formula  symmetry  theory  result
TiCuAuIn  I-4m2  HSE06  formation enthalpy -0.24 eV/atom
IrGa32As7P24  P-43m  r²SCANh  total magnetic moment per atom 0.00 μB per atom
AuRh2S4  P2/m  r²SCAN+rVV10  mean atomic volume 20.8 Å³ per atom
Na2Zr8N9  R-3m  r²SCAN+rVV10  mean atomic volume 13.2 Å³ per atom